Computed values

LaAg<sub>8</sub>Te<sub>6</sub>(10-11) surface (R-3), film thickness 12.6 Å; DFT-r2SCAN; surface energy γ: 0.31 J/m²
BaCu<sub>2</sub>Al, (11-20) slab, ≈13-Å-thick layer, indices in the ordered crystal's lattice basis; DFT-r2SCAN; work function: 3.14 eV
YNi<sub>4</sub>GaAl<sub>2</sub>(10-10) surface (R-3m), film thickness 4.6 Å; r2SCAN+rVV10; work function: 4.06 eV
Mg<sub>6</sub>La<sub>2</sub>Ge<sub>3</sub>(10-10) surface (P-62m), film thickness 14.2 Å; DFT-HSE06; calculated band-gap energy: 0.00 eV
K<sub>2</sub>OsRuO<sub>6</sub> (R-3m); DFT-r2SCAN (remark: doubtful); mean atomic volume: 11.9 Å^3/atom
Cs<sub>2</sub>PdSeTe (Imm2), neutral Cs<sub>i</sub> defect, 35 atoms per supercell, pure elements as reference; N12 (remark: doubtful: it includes the strain energy of another functional's geometry); ΔE<sub>f</sub>: 1.39 eV
Au<sub>4</sub>Ag<sub>7</sub> (P-6m2), neutral V<sub>Au</sub> defect (11-fold site), Au-rich limit, 33-atom supercell; PET-OMat-S (machine-learned potential); ΔE<sub>f</sub>: 0.62 eV
B-type Y<sub>2</sub>O<sub>3</sub>, Sc<sub>Y</sub> defect (site 1 of 3), 1 out of 18; DD-r2SCANH; calculated maximum gap around the Fermi energy: 6.713 eV; calculated occupied-unoccupied gap: 6.713 eV; vs experimental value: undoped Y2O3 (cubic, Ia-3): band gap = 5.6 eV
HfZr5O6 (P-62m); MACE-MPA-0 (machine-learned potential) (remark: doubtful: it relaxed to a cell whose proportions differ from the given one's by over 8%); ΔE<sub>f</sub>: -2.45 eV/atom
Sc5Te3 (P63/mcm), Mo substituting for Sc (5-fold site), 1 in 20; DFT-PBEsol; density of states within about 0.4 eV of the Fermi energy: 0.863 states/eV per atom
YAg<sub>4</sub>Al<sub>8</sub> (C2/m), neutral V<sub>Al</sub> defect (12-fold site), 26 atoms per supercell, pure elements as reference; PET-OMAD-S (machine-learned potential); ΔE<sub>f</sub>: 0.34 eV
Zr<sub>3</sub>Ti<sub>3</sub>NiSb<sub>2</sub> (P31m), Ag<sub>Ti</sub> defect, 1 out of 9; DFT-HSE06; density of states within about 0.4 eV of the Fermi energy: 0.563 states/eV per atom
Ti2WMoTe8 (P-6m2); DFT-r2SCAN; density of states within about 0.4 eV of the Fermi energy: 0.315 states/eV per atom
YRh2GaSi (P4/nmm), neutral Ga interstitial, 30-atom cell; DFT-r2SCAN; maximum displacement of a host atom from its unrelaxed position: 0.984 Å
AgAl<sub>3</sub>(100) surface (P4/nmm), film thickness 8.6 Å; TM; density of states within about 0.2 eV of the Fermi energy: 0.391 states/eV per atom
TaNb2Mo3 (Cmm2), (010) surface, 11.4 Å film; DFT-HSE06; calculated band-gap energy: 0.00 eV
Ba3Gd4O9 (R3); DFT-r2SCAN; maximum site-projected spin moment: 6.909 Bohr magnetons
MnCo<sub>4</sub>Ni<sub>4</sub>, (100) slab, ≈11-Å-thick layer, indices in the ordered crystal's lattice basis; DFT-r2SCAN; calculated band-gap energy: 0.00 eV
WMo<sub>2</sub>CrN<sub>4</sub> (P-6m2), neutral V<sub>W</sub> defect, 32 atoms per supercell, pure elements as reference; DFT-PBEsol; ΔE<sub>f</sub>: 1.17 eV
2H-SnS<sub>2</sub> (P-3m1), Bi<sub>Sn</sub> defect, 1 out of 9; r2SCAN+D3(BJ) (remark: doubtful); calculated maximum gap around the Fermi energy: 0.961 eV; vs experimental value: SnS2 (P-3m1): band gap = 2.22 eV (single crystal, n-type, grown by chlorine vapor transport)
ZrNb<sub>3</sub>C<sub>3</sub>(11-20) surface (R3m), film thickness 7.9 Å; DFT-PBEsol; density of states within about 0.2 eV of the Fermi energy: 0.694 states/eV per atom
PtPdNi<sub>3</sub> (C2/m), neutral Pd<sub>Ni</sub> defect (next to 10 Ni and 2 Pt), supercell size: 30 atoms; AM05; density of states within about 0.4 eV of the Fermi energy: 1.515 states/eV per atom; spin polarization P close to the Fermi level: -53.37 %; total magnetization of the cell: 16.43 Bohr magnetons; maximum site-projected spin moment: 0.795 Bohr magnetons
Ca<sub>3</sub>NiIn<sub>3</sub>Ge<sub>2</sub>(10-10) surface (P-62m), film thickness 18.9 Å; DFT (LDA); work function: 3.37 eV
Mn<sub>3</sub>Co<sub>7</sub>(101) surface (P4/mmm), film thickness 7.2 Å; PET-OMat-S (machine-learned potential) (remark: not the ground state); surface energy γ: 2.64 J/m²